Simulation summary

r2SCAN-D4//ωB97X-D3(BJ) gives the gas-phase dissociative ionization e⁻ + GeClI → GeI⁺ + Cl + 2 e⁻ (remark: not checked against measurements) a thermochemical threshold at 0 K of 11.28 eV.
PBE0-D3(BJ) predicts that the gas-phase reaction BBr3(OMe2) → BBr3 + Me2O has an interatomic distance from boron to the oxygen atom of the leaving ligand in the reactant of 1.592 Å, a total WMBO to the leaving ligand of 0.63, a relaxed bond force constant k_relaxed for the bond that dissociates of 142 N/m, a net Bader charge on the leaving group in the reactant of 0.02 e and an electronic dissociation energy with fragments kept at their geometries in the reactant of 172 kJ mol⁻¹.
B3LYP-D4/C-PCM gives the second reaction intermediate for cleavage of the Si–N bond in Si(NH₂)₂(OH)-NH₂ (silicon nitride cluster model) by HF₂⁻ in aqueous solution (3 further explicit waters, etchant at 1 mol/L, associative path; at this point: adduct) a Si–N distance to the leaving group of 1.981 Å, a length of the new Si-F bond of 1.721 Å and a bond angle between the newly attached and departing groups of 177 deg.
r2SCAN predicts that a Ga atom (bonded to 4 O; 2.77 Å from the defect) at an O vacancy (charge 0; the missing O was bonded to 3 Ga; nearest metals Ga at 1.6 Å, Ga at 1.7 Å, Ga at 2.4 Å, Ga at 2.8 Å and Zn at 3.1 Å) in amorphous ternary oxide containing gallium and zinc in a mole ratio of 2 to 1 (remark: not checked against measurements; a learned potential made the glass; includes a lasting rearrangement of the glass; with the core hole its sign may differ) has a Ga 1s binding energy shift in the initial-state approximation, relative to the Ga mean in the pristine film of 0.13 eV and a change in the atom's initial-state Ga 1s binding energy on introducing the defect of 0.13 eV.
PBEsol gives diffusion of the As interstitial or interstitialcy along the Σ13 (510)[001] symmetric tilt grain boundary in diamond-cubic Si (charge 0) (remark: not checked against measurements) a migration barrier along [001] of 1.13 eV, a migration barrier along [15̄0] of 1.04 eV, a lowest activation energy for migration along the boundary minus that in the bulk of 0.80 eV and a migration barrier in the easiest direction minus the bulk's, plus the segregation energy of -1.08 eV.
HSE06 gives a complex of an O interstitial and the C self-interstitial in 4H-silicon carbide (4H polytype, charge +1, spin 1/2, about Cs symmetry, nucleus: Si with 3 C at 1.72 to 1.79 Å and 1 O at 1.74 Å, 1.72 Å from the atom with the most spin) (remark: the isotropic part lacks core polarization) a ²⁹Si principal hyperfine coupling constant (smallest in magnitude) of 33.6 MHz, a ²⁹Si principal hyperfine coupling constant (intermediate in magnitude) of 34.4 MHz and a largest-magnitude principal value of the ²⁹Si hyperfine tensor of 37.3 MHz.
rev-vdW-DF2 predicts that the bond-breaking step that turns adsorbed CH₃C(CH₂)CH₃ into adsorbed CH₃C(CH₂)CH₂ plus hydrogen adatom on Al/Rh-terminated RhAl(110) (remark: not checked against measurements) has a reaction energy for separately adsorbed reactants and products of -0.11 eV.
PBE0-D3(BJ)//ωB97X-D3(BJ) gives the gas-phase electron-impact dissociative ionization e + IrCl₃ → IrCl₂⁺ + Cl + 2e (remark: not checked against measurements) a thermochemical threshold at 0 K of 12.34 eV.
detailed balance with unit sticking on rev-vdW-DF2 gives SiO adsorbed on Mo/Si-terminated tetragonal MoSi2(110) (remark: this method missed its lab check on binding energies) a log10 k_des (s⁻¹) at 200 °C of -8.1, a log10 k_des (s⁻¹) at 300 °C of -3.8 and a log10 k_des (s⁻¹) at 400 °C of -0.8.
HSE06-D3(BJ)//r2SCAN+rVV10 predicts that the reaction Hf(OCH3)4* + 4 H* (on O) → Hf vacancy holding 4 H + Hf(OCH3)4(g) at a top Hf atom (originally bonded to 6 O) on clean m-HfO₂(1̄11) (lateral cell area of 1.31 nm²) (remark: not checked against measurements; a state may be metastable) has an energy to desorb the etch product of 4.74 eV.
HSE06 gives a substitutional Nb impurity at the Si site in α-quartz silica (space group No. 154) (charge 0, spin 1/2, about C2 symmetry, nucleus: O with 2 Si at 1.61 Å, 4.26 Å from the atom with the most spin, mean of 2 alike) an a_iso(¹⁷O) of -0.53 MHz, a ¹⁷O dipolar hyperfine coupling T (A∥ = a_iso + 2T) of -0.14 MHz, a ¹⁷O quadrupolar coupling constant CQ of -5.04 MHz, an EFG asymmetry parameter η of 0.36 and a N↑ − N↓ in the atom's Voronoi cell of 0.000 electrons.
ωB97M-V//r2SCAN+rVV10 predicts that the reaction O-H* + TaCl5 → O-TaCl4* + HCl (first ligand exchange) on hydroxylated monoclinic HfO2(001), with 7.6 bridging OH per nm² (1.06 nm² cell) (remark: not checked against measurements; other bonds change too) has an overall reaction energy, from separated reactants to separated products of -2.11 eV, a reaction energy ΔE, separated reactants → adsorbed products (before desorption) of -2.66 eV and a desorption energy of the gaseous product of 0.55 eV.
LDA predicts that Mg-doped layered hexagonal ZnO (50% of cation sites, layers held flat) (in-plane cell vectors of the wurtzite phase's (0001) plane scaled by 0% biaxial strain, one special quasi-random Zn₂₄Mg₂₄O₄₈ cell) (remark: the same calculation in HSE06 missed its lab check) has a computed bandgap (counting any defect levels) of 2.4 eV.
r2SCAN-D4/SMD//B3LYP-D4 with no outer waters predicts that the aqueous conversion of [Cu(C2F3O2)(H2O)3] (distorted tetrahedral, singlet, ligand bound by 1 carboxyl O) to [Cu(C2F3O2)(H2O)2] (T-shaped, singlet, ligand bound by 1 carboxyl O) (balanced by liquid water; ligand, in any protonation state: trifluoroacetate) (remark: not checked against measurements) has a ΔG° at 25 °C of -6.7 kJ mol⁻¹.
DD-r2SCAN + one-dimensional multiphonon theory with HSE06 coupling gives antisite N on the Ga sublattice in wurtzite gallium nitride (μ_tot(q = 0) = 0 μB, μ_tot(q = -1) = 1 μB, q = 0 in a metastable atomic configuration) (remark: from an extrapolated curve; other routes probably dominate; depends on where the coupling is taken; such values missed their lab check badly, and real capture can be far faster) a σp (direct multiphonon, 300 K, q = -1) of 6.6e-19 cm².
ωB97M-V/SMD//B3LYP-D4 predicts that the aqueous cleavage of the Sn-O bond of Sn(OH)3-OGa(OH)2(H2O) (a cluster model of an oxide of In, Ga, Zn or Sn, such as IGZO or ITO) by H3PO4 (3 additional explicit waters, etchant concentration 1 mol/L, via initial coordination of the entering group to the metal) (remark: this method missed its lab check; the change with temperature is unreliable; rough, as its top isn't a saddle; the metal has fewer neighbors than in many solids, so may react far more easily than its film; the metal may hold too few waters; ωB97M-V's barriers on metals are below measured ones; forms with a further bridge, which can be much lower, were left out) has a Gibbs free energy barrier at 80 °C (largest rise from the reactants or any preceding minimum) of 61.8 kJ mol⁻¹, a log10(k_Eyring/s⁻¹) per bond at 80 °C with 1 mol/L etchant of 3.7, a Gibbs free energy barrier at 160 °C (largest rise from the reactants or any preceding minimum) of 63.7 kJ mol⁻¹ and a log10(k_Eyring/s⁻¹) per bond at 160 °C with 1 mol/L etchant of 5.3.